{"compound": "α-cristobalite SiO2(101) with 4.9 single silanols per nm²", "system": "reaction O-H* + InEt3 → O-InEt2* + C2H6 (first ligand exchange), 1.63 nm² cell", "method": "r2SCAN+rVV10", "length of the new In-O bond in the product [Å]": 2.13}